DFT results

## bare (-111) surface of monoclinic HfO2, Cl atom (in Cl3Ti; bonded to Ti, and to Hf of the surface) of the adsorbed product of the step TiCl3* → TiCl2* + Cl* (earlier: TiCl4 dissociates at its bond to Cl), 0.76 nm⁻² coverage
HSE06 ΔSCF on r2SCAN+rVV10 geometries results
remark: its lab check passed, but had no case like this; the product may have lower forms
core-level Cl 2p3/2 binding energy (from the vacuum level of the adsorbate-free surface, calibrated to one measured line): 204.66 eV

## hydroxylated m-ZrO2(-111) slab with 4.5 bridge-bonded OH per nm² of surface, Cl atom (bonded to B, and to Zr of the surface; one of 2 alike) of intact adsorbed BCl3, 0.75 nm⁻² coverage
r2SCAN ΔSCF on r2SCAN+rVV10 geometries results
remark: its lab check passed, but had no case like this; a bond of the surface opens
core-level Cl 2p3/2 binding energy (from the vacuum level of the adsorbate-free surface, calibrated to one measured line): 204.47 eV

## pristine p(2×2)-reconstructed Si(100) with buckled dimers, Cl atom (bonded to Si of the surface; one of 2 alike) of reacted WCl5 (split into Cl3W (on Si) and 2 × Cl (on Si)), 0.85 nm⁻² coverage
r2SCAN ΔSCF on r2SCAN+rVV10 geometries results
remark: its lab check passed, but had no case like this; other products may be lower
core-level Cl 2p3/2 binding energy (from the vacuum level of the adsorbate-free surface, calibrated to one measured line): 204.06 eV